RPBE run on Cd₅ZnSSe₅ (space group Cm, monoclinic), point defect Au_Cd (site 1 of 5), 10% Au doping (remark: doubtful: the moment doesn't fit the electron count, so bands are partly filled on this k-mesh) finished: net spin magnetisation per cell = 0.598 μB, highest spin moment of any atom = 0.149 μB
PBEsol run on CdZnTe2 (space group P3m1), Bi substituting for Cd, 1 in 9 (remark: doubtful) finished: net spin magnetisation per cell = 0.498 μB, highest spin moment of any atom = 0.100 μB
LDA run on ordered AlP₀.₇₅As₀.₂₅ (space group Cm, monoclinic), point defect v_P⁰ (site 3 of 3), periodic cell with 32 atoms (remark: doubtful) finished: net spin magnetisation per cell = 0.002 μB, highest spin moment of any atom = 0.000 μB
PBE run on GeSn₂N₄ (space group Pm, monoclinic), point defect C_N (site 8 of 8), 1 out of 16 finished: net spin magnetisation per cell = 1 μB, highest spin moment of any atom = 0.385 μB